Simulation summary

Q: What does r2SCAN ΔSCF give for a vacancy of Se next to interstitial H in zinc-blende ZnSe (F-43m) (charge +1, atom: Se with 4 Zn at 2.37 to 2.49 Å, 4.0 Å from the defect) (remark: such values missed their lab check, which had only other elements)?
A: The Se 3d core-electron binding energy shift (ΔCEBE) relative to the pristine lattice is 0.48 eV, the Se 3d BE shift due to initial-state effects, relative to the perfect lattice is 0.48 eV and the screening contribution to the Se 3d binding-energy shift with respect to the pristine crystal is 0.00 eV.

Task: estimate the PBEsol ΔSCF on r2SCAN+rVV10 geometries result for a surface N atom (bonded to 3 Si; 2.0 Å below the adsorbate-free surface's top heavy atom) beside reacted acetylacetone (enol) (split into C5H7O2 (on Si) and H (on N)) on bare β-Si3N4(10-10) (coverage 0.76 per nm²) (remark: its lab check passed, but had no case like this; other products may be lower).
Answer: E_B(N 1s) (adsorbate-free surface E_vac = 0, calibrated to one experimental line) 403.22 eV and N 1s core-level shift with respect to the substrate line -0.44 eV

Q: What does HSE06 on r2SCAN geometries give for an O atom (bonded to 1 In and 2 Ga at 1.86 to 2.09 Å) in amorphous In-Ga oxide (In:Ga = 1:5) (defect-free, quenched sample 4) (remark: such values missed their lab check; a learned potential made the glass)?
A: The nuclear quadrupole coupling constant C_Q of ¹⁷O is 5.36 MHz.

Q: What does PBE0-D3(BJ)/SMD//B3LYP-D4 give for aqueous Ge-Si scission with the HF/H₃O⁺ pair as the etchant (Ge(SiH₃)₂(OH)-SiH₃ cluster for SiGe) (microsolvated by 3 additional H2O, c(preassociated etchant) = 1 mol/L, direct path without an adduct) (remark: this method missed its lab check; the change with temperature is unreliable; ωB97M-V's barriers for Ge and SiGe are far above those from measured etch rates)?
A: The decadic logarithm of the Eyring–Polanyi rate per bond in s⁻¹ at 80 °C with the pre-formed etchant complex at 1 mol dm⁻³ is -12.8.

Task: estimate the r2SCAN meta-GGA result for CoAl (Pm-3m) (under a constant hydrostatic pressure of 8 GPa, in shear on (110) along [001], other stresses relaxed, stress and strain counted from the hydrostatic state) (remark: run without spin, though a magnetic state lies lower at the highest stress).
Answer: strain enthalpy ΔH at shear strain γ = 1.4% 1.2 meV per atom, strain enthalpy ΔH at shear strain γ = 3.5% 7.5 meV per atom, strain enthalpy ΔH at shear strain γ = 7% 29.7 meV per atom, strain enthalpy ΔH at shear strain γ = 10.5% 65.3 meV per atom, strain enthalpy ΔH at shear strain γ = 14% 112.2 meV per atom and strain enthalpy ΔH at shear strain γ = 17.5% 168.4 meV per atom

Task: estimate the HSE06 on r2SCAN geometries result for a Zn atom (bonded to 4 O at 1.94 to 2.05 Å) (the lower in coupling of 2 such) in amorphous oxide of In and Zn in the atomic ratio 1:2 (defect-free quenched configuration #5) (remark: such values missed their lab check; a learned potential made the glass).
Answer: QCC C_Q for Zn-67 -21.0 MHz

Task: estimate the HSE06 on r2SCAN geometries result for a Ga atom (bonded to 5 O at 1.90 to 2.10 Å) in amorphous oxide of In and Ga in the atomic ratio 3:1 (defect-free quenched configuration #8) (remark: such values missed their lab check; a learned potential made the glass).
Answer: ⁷¹Ga quadrupole coupling C_Q (eQV_zz/h) 18.1 MHz

Task: estimate the DD-r2SCAN result for C on Si's site next to interstitial H in zinc-blende SiGe (F-43m) (an ordered alloy, net spin 0 μB at charge +1 and 1 μB at charge 0) (remark: the same atoms are lower as another defect; such values missed their lab check).
Answer: emission FWHM at 0 K for electron capture in charge state +1 0.09 eV